Simulation summary

According to SevenNet-0+D3(BJ) (machine-learned potential), monoclinic Al$_{3}$As$_{7}$Ga$_{4}$ (space group C2) (ordering with C2 symmetry, 48% of pairs unlike) has a cell volume per atom of 22.8 Å^3/atom.
At the DFT (r2SCAN) level, tetragonal strontium metatantalate (space group P4/mmm) (biaxially strained by -1% in the (001) plane) (remark: doubtful) shows an electron effective mass m* of 0.43 m_e.
According to HSE06+D3(BJ), triclinic C$_{18}$H$_{12}$N$_{2}$S$_{2}$ (space group P$\bar{1}$) (at a pressure of 4 GPa) (remark: doubtful: the result may owe much to the strain of another method's geometry) has a calculated band-gap energy of 0.00 eV.
At the SevenNet-0 (machine-learned potential) level, rhombohedral Cu$_{3}$NbTi$_{3}$ (space group R3m) shows a cell volume per atom of 15.3 Å^3/atom.
According to MACE-MPA-0 (machine-learned potential), tetragonal As$_{3}$PbPd$_{4}$Sr$_{2}$ (space group P$\bar{4}$m2) (biaxially strained by -1.5% in the (110) plane) has a cell volume per atom of 21.3 Å^3/atom.
According to DFT (r2SCAN), ZnHg2Te3 (space group Cmc21) has a cell volume per atom of 33.0 Å^3/atom.
According to PET-OMat-S (machine-learned potential), orthorhombic Ni$_{5}$PdPt (space group Imm2) has an enthalpy of formation of 0.01 eV atom⁻¹.
According to BLYP+D3, LiAg2PCl6 (space group R3) has a calculated band-gap energy of 3.03 eV.
At the PET-OMat-S (machine-learned potential) level, orthorhombic As$_{4}$Sc$_{5}$Te (space group Immm) shows a wavenumber of the lowest-lying optical phonon at the Brillouin zone centre (negative if imaginary) of 71.85 cm^-1.
At the DFT (r2SCAN) level, tetragonal GeHgK$_{2}$Se$_{4}$ (space group I$\bar{4}$2m) shows a calculated band-gap energy of 1.83 eV.
At the AM05 level, cubic Rb$_{3}$S$_{4}$Ta (space group I$\bar{4}$3m) (keeping the Rb$_{3}$TaSe$_{4}$ lattice) shows an electron effective mass m* of 0.91 m_e.
At the DFT (r2SCAN) level, cubic F$_{6}$HfNb (space group Fm$\bar{3}$m) (biaxially strained by -0.5% in the (111) plane) shows a density of electronic states g(E) within roughly 0.2 eV on either side of the Fermi level of 1.347 states/eV per atom, an energy difference ΔE with respect to the unstrained lattice of -0.083 meV/atom and a direction-averaged in-plane stress σ$_{ip}$ (positive for tension) of 0.098 GPa.
At the SCAN level, orthorhombic Ir$_{2}$O$_{8}$RuW (space group Cmm2) (remark: doubtful: it includes the strain energy of another functional's geometry) shows an enthalpy of formation of -1.31 eV atom⁻¹.
According to DFT (r2SCAN), trigonal Se$_{10}$Sn$_{3}$V$_{2}$ (space group P$\bar{3}$m1) (at a pressure of 4 GPa) has a density of electronic states g(E) within roughly 0.4 eV on either side of the Fermi level of 0.372 states/eV per atom, a spin polarization near E$_{F}$ of 72.87 % and a highest spin magnetic moment among all atomic sites of 1.567 μ_B.
At the PET-OMat-S (machine-learned potential) level, MnCo4Al2Cd (space group Pmmm) shows a bulk modulus B$_{0}$ of 157 GPa.
According to hybrid DFT (HSE06), tetragonal PdTa$_{4}$ (space group I4/m) has an enthalpy of formation of -0.15 eV atom⁻¹.